DFT results

Nb6Mn6ZnGaSi4 (No. 25) was studied in DFT (r2SCAN), where its magnetic moment equals 0.95 μB/atom.
Within r2SCAN+rVV10, Li6SbOF (210) (No. 216) is found to have a surface energy of 0.51 J/m2.
Cu15O12(AsO4)2 (P-1) was studied in DFT (r2SCAN), where its volume equals 10.7 Å³/atom.
NaNiRuO4 (No. 26) was studied in r2SCAN+U, where its volume equals 10.4 Å³/atom.
AuCr2SbO4 (No. 1) was studied in r2SCAN+U+rVV10, where its density equals 7.36 g/cm³ and its energy above competing phases equals 235 meV/atom.
ZnSiO3 (C2/c) was studied in DFT (r2SCAN), where its shear modulus equals 56 GPa and its Young's modulus equals 147 GPa.
Hg2SiOF6 (110) (No. 227) was studied in DFT (r2SCAN) (remark: may be polar), where its surface energy equals 0.99 J/m2.
TiSe5 (010) (No. 63) was studied in r2SCAN+rVV10, where its ionization potential equals 4.89 eV.
Mn3RhSi (No. 198) was studied in DFT (r2SCAN), where its formation energy equals -0.45 eV/atom.
Within r2SCAN+U, TiNb3O6 (R-3) is found to have a bulk modulus of 164 GPa.
LaV3Sb4 (010) (No. 8) was studied in DFT (r2SCAN), where its surface energy equals 0.43 J/m2.
Within DFT (r2SCAN), ThFeSi (No. 109) is found to have a shear modulus of 45 GPa and a Young's modulus of 117 GPa.